First-principles data

| Crystal | Space group | Case | Theory | Remark | Result |
|---|---|---|---|---|---|
| CdCN2 | R-3m, no. 166 | Cd-site Ni (Ni_Cd), 1 in every 8 substituted | DFT (r2SCAN) | - | net spin moment of the cell 1.996 μB; largest spin moment on one atom 1.596 μB |
| chalcopyrite CuBS2 | - | Cu-site Re (Re_Cu), 10% Re doping | mBEEF | - | net spin moment of the cell 2 μB |
| AuCaP | P6_3/mmc, no. 194 | P-site Sn (Sn_P), 1 in every 8 substituted | WC | doubtful | net spin moment of the cell 0.454 μB; largest spin moment on one atom 0.071 μB |
| RuI3 | P-31m, no. 162 | neutral vacancy on the Ru sublattice (V_Ru), simulation box of 24 atoms | HSE06+D3(BJ) | - | net spin moment of the cell 8 μB; largest spin moment on one atom 1.057 μB |
| Ru2SrO6 | P-31m, no. 162 | O-site F (F_O), 1 in every 18 substituted | rev-vdW-DF2 | - | net spin moment of the cell 1.044 μB; largest spin moment on one atom 0.728 μB |
| AlGa3P2Sb2 | Pm, no. 6 | neutral vacancy on the Sb sublattice (V_Sb) (next to 1 Al and 3 Ga), simulation box of 32 atoms | DFT (r2SCAN) | - | net spin moment of the cell 1 μB; largest spin moment on one atom 0.179 μB |
| Al2GaIn2As5 | I-4m2, no. 119 | neutral vacancy on the As sublattice (V_As) (next to 2 Ga and 2 In), simulation box of 50 atoms | DFT-PBEsol | doubtful | net spin moment of the cell 0.448 μB; largest spin moment on one atom 0.040 μB |
| SnV2ZrSe8 | P2/m, no. 10 | vanadium-site Hf (Hf_V) (site 1 of 2), 1 in every 4 substituted | HSE06+D3(BJ) | - | net spin moment of the cell 3.456 μB; largest spin moment on one atom 1.884 μB |
| AcSrO2I | I4mm, no. 107 | I-site Te (Te_I), 1 in every 5 substituted | MVS | - | net spin moment of the cell 1.002 μB; largest spin moment on one atom 0.403 μB |
| Al6BAs7 | R3m, no. 160 | neutral vacancy on the As sublattice (V_As) (site 4 of 7), simulation box of 56 atoms | hybrid DFT (HSE06) | doubtful | net spin moment of the cell 0.500 μB; largest spin moment on one atom 0.053 μB |
| cubic Y2O3 | Ia-3 | Au substituting for Y (site 1 of 2), 1 in 16 | DFT (r2SCAN) | - | net spin moment of the cell 2 μB; largest spin moment on one atom 0.839 μB |
| GaSBr | Pmn2_1, no. 31 | Ga-site Pb (Pb_Ga), 1 in every 8 substituted | DFT (LDA) | - | net spin moment of the cell 0.921 μB; largest spin moment on one atom 0.197 μB |
| TlK2SbCl6 | R3, no. 146 | neutral vacancy on the Cl sublattice (V_Cl) (site 1 of 2), simulation box of 30 atoms | BLYP | - | net spin moment of the cell 1 μB; largest spin moment on one atom 0.756 μB |
| LuSb2O4Cl | P4/mmm, no. 123 | O-site N (N_O), 1 in every 16 substituted | DFT-PBEsol | doubtful | net spin moment of the cell 0.254 μB; largest spin moment on one atom 0.051 μB |
| Nb2O5 | C2/m, no. 12 | Nb-site Co (Co_Nb), 25% Co doping | SCAN0 | - | net spin moment of the cell 2 μB; largest spin moment on one atom 1.267 μB |
| MnNa2GeO4 | Pc, no. 7 | neutral vacancy on the Mn sublattice (V_Mn), simulation box of 32 atoms | DFT-PBEsol | - | net spin moment of the cell 13 μB; largest spin moment on one atom 3.906 μB |
| GaSc3Mg2O8 | Cm, no. 8 | neutral vacancy on the Sc sublattice (V_Sc) (site 3 of 3), simulation box of 28 atoms | r²SCAN+D3(BJ) | - | net spin moment of the cell 3 μB; largest spin moment on one atom 0.670 μB |
| NaTaN2 | I-42d | Si substituting for N, 1 in 16 | r²SCAN+D3(BJ) | - | net spin moment of the cell 1 μB; largest spin moment on one atom 0.314 μB |
| UCs2Br6 | Fm-3m, no. 225 | neutral vacancy on the Cs sublattice (V_Cs), simulation box of 36 atoms | PBEsol+U | - | net spin moment of the cell 7 μB |
| NbS2Br2 | - | Br-site Te (Te_Br) in a sheet, 1 in every 12 substituted | r²SCAN+D3(BJ)-ATM | - | net spin moment of the cell 1 μB; largest spin moment on one atom 0.518 μB |
| CrK3O8 | I-42m, no. 121 | neutral O self-interstitial (O_i), simulation box of 24 atoms | SCAN | - | net spin moment of the cell 2 μB; largest spin moment on one atom 1.242 μB |
| zinc-blende GaN | - | Ga-site Rh (Rh_Ga), 1 in every 16 substituted | GAM | - | net spin moment of the cell 2 μB; largest spin moment on one atom 1.195 μB |
| monoclinic InVO4 | C2/m | Ge substituting for In (site 2 of 2), 1 in 4 | r²SCAN+D3(BJ) | - | net spin moment of the cell 1 μB; largest spin moment on one atom 0.352 μB |
| K2Li2SSe | P4mm | N substituting for S, 1 in 4 | PBEsol+SOC | - | net spin moment of the cell 0.999 μB; largest spin moment on one atom 0.520 μB; largest orbital moment on one atom, in size 0.001 μB |
| Sc2Mg3SiO8 | Cm, no. 8 | neutral Mg-on-Sc antisite defect (Mg_Sc) (site 1 of 2), simulation box of 28 atoms | DFT (r2SCAN) | - | net spin moment of the cell 1 μB; largest spin moment on one atom 0.364 μB |
| Ti2NiO5 | Cmcm, no. 63 | neutral vacancy on the O sublattice (V_O) (next to 1 Ni and 2 Ti), simulation box of 48 atoms | DFT (r2SCAN) | doubtful | net spin moment of the cell 10 μB |
| Al3CuP2Se2 | P-4m2, no. 115 | P-site S (S_P), 1 in every 8 substituted | N12 | doubtful | net spin moment of the cell 0.479 μB; largest spin moment on one atom 0.011 μB |
| wolframite-type MgWO4 | P2/c | P substituting for O (next to 1 W), 1 in 16 | DFT-PBEsol | - | net spin moment of the cell 1 μB; largest spin moment on one atom 0.310 μB |
| Sn2Cd2Rb3Cs | Pm, no. 6 | neutral vacancy on the Sn sublattice (V_Sn) (8-fold site), simulation box of 32 atoms | vdW-DF-C09 | doubtful | net spin moment of the cell 0.000 μB |
| BaCu2O2 | I41/amd | Cs substituting for Ba, 1 in 6 | SCAN+rVV10 | - | net spin moment of the cell 0.999 μB; largest spin moment on one atom 0.151 μB |
| RhTaBaO6 | P312, no. 149 | O-site Cl (Cl_O), 5.56% Cl doping | r²SCAN+rVV10 | - | net spin moment of the cell 5 μB; largest spin moment on one atom 0.966 μB |
| AlGa6Sb7 | Cm, no. 8 | neutral vacancy on the Ga sublattice (V_Ga) (site 6 of 6), simulation box of 42 atoms | DFT-PBEsol | doubtful | net spin moment of the cell 0.925 μB |